crystal & symmetry & functional & electron effective mass [m0] \\
\hline
monoclinic RbSeH & P2_1/m & r2SCAN+rVV10 & 0.36 \\
TlBa2MnCl8 & P-1 & r2SCAN+U+rVV10 & 21.00 \\
CdI & P-3m1 & r2SCAN+rVV10 & 0.23 \\
rhombohedral InTlLi2Cl6 & R-3 & r2SCAN+rVV10 & 0.75 \\
tetragonal Cu2La2Ba4O9 & P-4n2 & r²SCAN & 3.40 \\
tetragonal AlGaCu2Se4 & I-42m & r²SCAN & 0.13 \\
orthorhombic OsCs2O5 & Fmm2 & r2SCAN+rVV10 & 5.00 \\
Cs3Re2OCl10 & I4/mmm & r2SCAN+rVV10 & 44.00 \\
trigonal Cd2Ba3Li2As4 & P-3m1 & r2SCAN+rVV10 & 0.17 \\
monoclinic Tb3Si2S8I & C2/c & r²SCAN & 1.40 \\
tetragonal Sc2Ba3O5Br2 & I4/mmm & r2SCAN+rVV10 & 0.69 \\
orthorhombic Ag2YHoTe4 & Cmm2 & r2SCAN+rVV10 & 0.52 \\
orthorhombic TcSr2O3N & Cmcm & r²SCAN & 2.40 \\
monoclinic C12H14Cl4CuF2N2 & P2_1/c & r2SCAN+rVV10 & 3.20 \\
AgTiO(PO4) & Pna21 & r²SCAN & 15.00 \\
trigonal CrCsGe2Cl8 & P-3 & r2SCAN+U+rVV10 & 3.50 \\
monoclinic MoNa2Te4O12 & C2/c & r²SCAN & 5.30 \\
C12H34Cl6O14Tb2 & P-1 & r2SCAN+rVV10 & 4.70 \\
tetragonal K6Se2O9 & P4_12_12 & r²SCAN & 0.61 \\
cubic ScKFr2I6 & Fm-3m & r2SCAN+rVV10 & 2.50 \\
Sr2MgBi2 & Cmc21 & r2SCAN+rVV10 & 0.22 \\
tetragonal VTlRb2OF5 & I4mm & r2SCAN+U & 21.00 \\
Li2SrPbCl6 & R3 & r2SCAN+rVV10 & 0.83 \\
tetragonal IrFr2F6 & I4/mmm & r²SCAN & 16.00 \\